terbium diboride in P6/mmm by r²SCAN => principal component of the electric field gradient at the boron site 0.33 ×10²¹ V/m², ηQ(B) 0.00, magnitude of the B quadrupole coupling constant 0.322 MHz, highest NQR transition frequency for B 0.161 MHz